TASK gives Si on C's site near the interface of nitrided SiO2 on the polar faces of 4H-SiC (3.1 Å into the 4H-SiC from interface 2, the C face, (000-1), of 4H-SiC against nitrided SiO2, at a site bonded to 4 Si) (remark: one site in one model; shallow levels aren't counted; includes a wider rearrangement of the stack) a thermodynamically stable charge state with E$_{F}$ at the 4H-SiC valence band maximum of 4 e and a stable charge state at the CBM of 4H-SiC of -2 e.